Calculated properties

wurtzite indium antimonide, free carriers (electrons); HSE06+SOC; absolute Seebeck coefficient S(T = 900 K) at doping level N = 1e+18 cm⁻³ -130 uV/K; absolute Seebeck coefficient S(T = 900 K) at doping level N = 1e+19 cm⁻³ -124 uV/K
SrGa4O7 (Pmn2_1), free carriers (electrons); r2SCAN+SOC; absolute Seebeck coefficient S(T = 900 K) at doping level N = 1e+18 cm⁻³ -506 uV/K; absolute Seebeck coefficient S(T = 900 K) at doping level N = 1e+19 cm⁻³ -310 uV/K; absolute Seebeck coefficient S(T = 900 K) at doping level N = 1e+20 cm⁻³ -135 uV/K
Sr4RhNbO8 (Cmmm), free carriers (electrons); HSE06+SOC; absolute Seebeck coefficient S(T = 900 K) at doping level N = 1e+18 cm⁻³ -604 uV/K; absolute Seebeck coefficient S(T = 900 K) at doping level N = 1e+19 cm⁻³ -406 uV/K; absolute Seebeck coefficient S(T = 900 K) at doping level N = 1e+20 cm⁻³ -211 uV/K; absolute Seebeck coefficient S(T = 900 K) at doping level N = 1e+21 cm⁻³ -77 uV/K
kesterite-type CZTS, valence-band holes; HSE06+SOC; absolute Seebeck coefficient S(T = 900 K) at doping level N = 1e+18 cm⁻³ 736 uV/K; absolute Seebeck coefficient S(T = 900 K) at doping level N = 1e+19 cm⁻³ 540 uV/K; absolute Seebeck coefficient S(T = 900 K) at doping level N = 1e+20 cm⁻³ 343 uV/K; absolute Seebeck coefficient S(T = 900 K) at doping level N = 1e+21 cm⁻³ 160 uV/K
CaIn2F8 (C2/m), holes; r2SCAN+SOC (remark: The holes are so heavy that they may hop rather than move in bands, which the calculation assumes); absolute Seebeck coefficient S(T = 900 K) at doping level N = 1e+18 cm⁻³ 919 uV/K; absolute Seebeck coefficient S(T = 900 K) at doping level N = 1e+19 cm⁻³ 721 uV/K; absolute Seebeck coefficient S(T = 900 K) at doping level N = 1e+20 cm⁻³ 522 uV/K; absolute Seebeck coefficient S(T = 900 K) at doping level N = 1e+21 cm⁻³ 324 uV/K
ScAl3N4 (Cm), free carriers (electrons); r2SCAN+SOC; absolute Seebeck coefficient S(T = 900 K) at doping level N = 1e+18 cm⁻³ -681 uV/K; absolute Seebeck coefficient S(T = 900 K) at doping level N = 1e+19 cm⁻³ -486 uV/K; absolute Seebeck coefficient S(T = 900 K) at doping level N = 1e+20 cm⁻³ -306 uV/K; absolute Seebeck coefficient S(T = 900 K) at doping level N = 1e+21 cm⁻³ -164 uV/K
NaMgF3 (Pnma), electrons; r2SCAN+SOC; absolute Seebeck coefficient S(T = 900 K) at doping level N = 1e+18 cm⁻³ -559 uV/K; absolute Seebeck coefficient S(T = 900 K) at doping level N = 1e+19 cm⁻³ -362 uV/K; absolute Seebeck coefficient S(T = 900 K) at doping level N = 1e+20 cm⁻³ -176 uV/K
MgAl2Si6O16 (P1), electrons; r2SCAN+SOC; absolute Seebeck coefficient S(T = 900 K) at doping level N = 1e+18 cm⁻³ -556 uV/K; absolute Seebeck coefficient S(T = 900 K) at doping level N = 1e+19 cm⁻³ -359 uV/K; absolute Seebeck coefficient S(T = 900 K) at doping level N = 1e+20 cm⁻³ -173 uV/K
Ba3CrN3 (P6_3/m), free carriers (electrons); HSE06+SOC; absolute Seebeck coefficient S(T = 900 K) at doping level N = 1e+18 cm⁻³ -21 uV/K; absolute Seebeck coefficient S(T = 900 K) at doping level N = 1e+19 cm⁻³ -21 uV/K; absolute Seebeck coefficient S(T = 900 K) at doping level N = 1e+20 cm⁻³ -22 uV/K; absolute Seebeck coefficient S(T = 900 K) at doping level N = 1e+21 cm⁻³ -4 uV/K
alpha-strontium uranate, free carriers (electrons); r2SCAN+SOC (remark: The electrons are so heavy that they may hop rather than move in bands, which the calculation assumes); absolute Seebeck coefficient S(T = 900 K) at doping level N = 1e+18 cm⁻³ -874 uV/K; absolute Seebeck coefficient S(T = 900 K) at doping level N = 1e+19 cm⁻³ -675 uV/K; absolute Seebeck coefficient S(T = 900 K) at doping level N = 1e+20 cm⁻³ -476 uV/K; absolute Seebeck coefficient S(T = 900 K) at doping level N = 1e+21 cm⁻³ -276 uV/K
CaRh2Ge2 (I4/mmm), free carriers (electrons); HSE06+SOC; absolute Seebeck coefficient S(T = 900 K) at doping level N = 1e+18 cm⁻³ 1 uV/K; absolute Seebeck coefficient S(T = 900 K) at doping level N = 1e+19 cm⁻³ 1 uV/K; absolute Seebeck coefficient S(T = 900 K) at doping level N = 1e+20 cm⁻³ 1 uV/K; absolute Seebeck coefficient S(T = 900 K) at doping level N = 1e+21 cm⁻³ 2 uV/K
Ba2Mg2P3 (C2/m), valence-band holes; HSE06+SOC; absolute Seebeck coefficient S(T = 900 K) at doping level N = 1e+18 cm⁻³ 322 uV/K; absolute Seebeck coefficient S(T = 900 K) at doping level N = 1e+19 cm⁻³ 427 uV/K; absolute Seebeck coefficient S(T = 900 K) at doping level N = 1e+20 cm⁻³ 235 uV/K; absolute Seebeck coefficient S(T = 900 K) at doping level N = 1e+21 cm⁻³ 46 uV/K
BiCdS2Br (C2/m), holes; r2SCAN+SOC; absolute Seebeck coefficient S(T = 900 K) at doping level N = 1e+18 cm⁻³ 774 uV/K; absolute Seebeck coefficient S(T = 900 K) at doping level N = 1e+19 cm⁻³ 576 uV/K; absolute Seebeck coefficient S(T = 900 K) at doping level N = 1e+20 cm⁻³ 379 uV/K; absolute Seebeck coefficient S(T = 900 K) at doping level N = 1e+21 cm⁻³ 191 uV/K
SrV2O6 (strontium metavanadate) (Pnma), valence-band holes; HSE06+SOC (remark: The holes are so heavy that they may hop rather than move in bands, which the calculation assumes); absolute Seebeck coefficient S(T = 900 K) at doping level N = 1e+18 cm⁻³ 891 uV/K; absolute Seebeck coefficient S(T = 900 K) at doping level N = 1e+19 cm⁻³ 692 uV/K; absolute Seebeck coefficient S(T = 900 K) at doping level N = 1e+20 cm⁻³ 494 uV/K; absolute Seebeck coefficient S(T = 900 K) at doping level N = 1e+21 cm⁻³ 297 uV/K
MgZrN2 (R-3m), free carriers (electrons); r2SCAN+SOC; absolute Seebeck coefficient S(T = 900 K) at doping level N = 1e+18 cm⁻³ -639 uV/K; absolute Seebeck coefficient S(T = 900 K) at doping level N = 1e+19 cm⁻³ -442 uV/K; absolute Seebeck coefficient S(T = 900 K) at doping level N = 1e+20 cm⁻³ -249 uV/K; absolute Seebeck coefficient S(T = 900 K) at doping level N = 1e+21 cm⁻³ -92 uV/K
K2LiBO3 (C2), electrons; HSE06+SOC; absolute Seebeck coefficient S(T = 900 K) at doping level N = 1e+18 cm⁻³ -556 uV/K; absolute Seebeck coefficient S(T = 900 K) at doping level N = 1e+19 cm⁻³ -359 uV/K; absolute Seebeck coefficient S(T = 900 K) at doping level N = 1e+20 cm⁻³ -174 uV/K